First-principles data

compound & symmetry & system & experimental value & theory & remark & result \\
\hline
2H-MoS2 & - & neutral S interstitial, 24-atom cell, S-rich & - & DFT-r2SCAN & doubtful: it includes the strain energy of another functional's geometry & defect formation enthalpy ΔHf 3.68 eV \\
NaBaP & P-62m & (10-10) surface, 20.4 Å film & - & r2SCAN+D3(BJ)-ATM & - & conduction band minimum below the vacuum level 1.47 eV \\
TaNbC & P3m1 & - & - & PET-OMAD-S (machine-learned potential) & - & C44 65.83 GPa \\
ZrTi & P-3m1 & - & - & optB86b-vdW & - & DOS within ~0.2 eV of EF 1.044 states/eV per atom; mean Fermi velocity ⟨vF⟩ 2.485 10⁵ m/s \\
WMoS3Te & P3m1 & Se substituting for S (site 5 of 6), 1 in 18 & - & DFT-HSE06 & - & theoretical ε(lowest unoccupied) − ε(highest occupied) 0.056 eV \\
orthorhombic Si1 Ti1 & Cmmm, #65 & (100) facet, 5.4 Å film & - & DFT-PBEsol & - & DOS within ~0.2 eV of EF 0.937 states/eV per atom \\
LaYTaNbO8 & C2 & - & - & DFT-PBE & doubtful: it includes the strain energy of another functional's geometry & E_f -3.19 eV atom⁻¹ \\
trigonal Cd1 O6 Zn5 & P3m1, #156 & - & - & revPBE & - & theoretical widest gap in the density of states around EF 0.284 eV; theoretical ε(lowest unoccupied) − ε(highest occupied) 0.284 eV \\
rhombohedral Cd1 Cr1 Te2 & R3m, #160 & (010) facet, 6.7 Å film & - & MACE-MPA-0 (machine-learned potential) & - & E_surf 0.25 J/m² \\
monoclinic Mg1 O8 W2 Zn1 & P2, #3 & substitutional vanadium impurity at the W site (site 2 of 2), 1 in 4 & - & DFT-PBE & - & total spin magnetic moment of the cell 1 μB; max. atomic spin moment ms 0.209 μB \\
rhombohedral Bi2 Ge1 Se2 Te2 & R3m, #160 & nanosheet, 1 layer & - & DFT (LDA) & doubtful & ionization potential 4.67 eV \\
trigonal As1 Cd2 Mg1 P1 & P3m1, #156 & (11-20) facet, 8.4 Å film & - & PET-OMat-S (machine-learned potential) & - & E_surf 0.50 J/m² \\
1T-RhTe2 & P-3m1, #164 & (10-10) facet, 6.8 Å film & - & DFT-PBE & - & work function 4.64 eV \\
trigonal C1 Ge3 & P3m1, #156 & - & - & DFT-PBE & doubtful: it includes the strain energy of another functional's geometry & E_f 0.61 eV atom⁻¹ \\
Fe3 Mn2 & - & slab model of the (001) surface, about 13 Å thick ({310} on the underlying cubic axes) & - & DFT-PBEsol & - & work function 4.09 eV \\
orthorhombic ordered Ta0.5Nb0.5W6 & Cmmm, #65 & - & - & DFT-r2SCAN & - & average distance from Ta to its 8 nearest neighbors 2.791 Å \\
trigonal ordered Cd0.5Zn0.5S & P3m1, #156 & (11-20) facet, 7.9 Å film & - & HSE06@PBE & - & conduction band minimum below the vacuum level 3.74 eV \\
tetragonal ordered Ge0.5Si2.5N4 & I-4, #82 & substitutional S impurity at the N site (next to 1 Ge and 2 Si), 12.5% S & - & GFN1-xTB (tight binding) & - & theoretical ε(lowest unoccupied) − ε(highest occupied) 0.000 eV \\
Pt & - & - & plasma energy = 5.15 eV (fcc, optical) & PW91 & - & orientationally averaged unscreened plasma frequency 8.450 eV; orientationally averaged ρλ figure of merit 3.609 10⁻¹⁶ Ω m² \\
orthorhombic Ge3 La2 Ni4 Si1 & Amm2, #38 & - & - & DFT-PBE & - & mean atomic volume 17.6 Å3/atom \\
monoclinic Al2 O8 Sc2 Si1 & C2/m, #12 & - & - & DFT-PBEsol & - & mean atomic volume 10.1 Å3/atom \\
triclinic Cr1 N4 Ti2 Zr1 & P1, #1 & - & - & DFT-PBEsol & - & cell parameter a 3.038 Å; cell parameter along the b axis 5.147 Å; lattice parameter c 5.281 Å \\
tetragonal Ga2 In1 P2 Sb1 & I-4m2, #119 & - & - & DFT-PBEsol & - & mean atomic volume 24.5 Å3/atom \\
wurtzite GaSb & P6_3mc, #186 & (10-10) facet, 14.9 Å film & GaSb (zinc blende, F-43m): electron affinity = 4.06 eV & PW91 & - & conduction band minimum below the vacuum level 4.03 eV \\
CaCl2-type TiO2 & - & substitutional H impurity at the O site, under -1.5% of biaxial strain in the (100) plane, 3.12% H & - & DFT-PBE & doubtful: the moment doesn't fit the electron count, so bands are partly filled on this k-mesh & total spin magnetic moment of the cell 0.610 μB; max. atomic spin moment ms 0.106 μB \\
orthorhombic P2 W1 & Cmc2_1, #36 & (010) facet, 11.2 Å film & - & MACE-MPA-0 (machine-learned potential) & - & E_surf 1.21 J/m² \\
monoclinic Al1 O4 Ta1 & C2/m, #12 & (100) facet, 17.4 Å film & - & HSE06@PBE & - & conduction band minimum below the vacuum level 3.19 eV \\
tetragonal Co2 Pt3 Rh1 & P4/mmm, #123 & (101) facet, 10.6 Å film & - & DFT (LDA) & - & theoretical bandgap 0.00 eV \\
Janus PtSSe & - & nanosheet, 1 layer & - & r2SCAN+rVV10 & doubtful & ionization potential 5.93 eV \\
orthorhombic Al2 Mo3 Nb3 & Pmm2, #25 & - & - & DFT-PBEsol & - & E_f -0.22 eV atom⁻¹ \\
rock-salt ScN & Fm-3m & (110) surface, 6.3 Å film & - & revPBE & - & conduction band minimum below the vacuum level 1.98 eV \\
beta-Si3N4 & P63/m & - & Si3N4 (amorphous): band gap = 5.0 eV (298 K) & PBE0@PBE & - & theoretical widest gap in the density of states around EF 6.393 eV; theoretical ε(lowest unoccupied) − ε(highest occupied) 6.393 eV \\